tetragonal SrMgCdSi2 in P42/mmc, no. 131 was studied in GGA-PBEsol, where its elastic constant C33 equals 104.3 GPa, its elastic constant C44 equals 29.96 GPa, its Poisson's ratio (Hill average) equals 0.266, its longitudinal speed of sound in a polycrystal equals 4.869 km/s, its transverse speed of sound in a polycrystal equals 2.748 km/s and its elastic Debye temperature equals 325.4 K. tetragonal Ir5Ag in P4/mmm, no. 123 (constrained to the Ir5Cu lattice) was studied in r²SCAN, where its elastic constant C33 equals 569.9 GPa, its elastic constant C44 equals 233.3 GPa, its Poisson's ratio (Hill average) equals 0.290, its longitudinal speed of sound in a polycrystal equals 5.601 km/s, its transverse speed of sound in a polycrystal equals 3.048 km/s and its elastic Debye temperature equals 420.9 K. rhombohedral ScInTe2 in R-3m, no. 166 was studied in HSE06, where its elastic constant C33 equals 58.38 GPa, its elastic constant C44 equals 27.11 GPa, its Poisson's ratio (Hill average) equals 0.237, its longitudinal speed of sound in a polycrystal equals 3.386 km/s, its transverse speed of sound in a polycrystal equals 1.988 km/s and its elastic Debye temperature equals 208.8 K. SrTa7O9 in P4/mmm was studied in r²SCAN, where its elastic constant C33 equals 408.5 GPa, its elastic constant C44 equals 106.4 GPa, its Poisson's ratio (Hill average) equals 0.249, its longitudinal speed of sound in a polycrystal equals 6.063 km/s, its transverse speed of sound in a polycrystal equals 3.503 km/s and its elastic Debye temperature equals 497.2 K.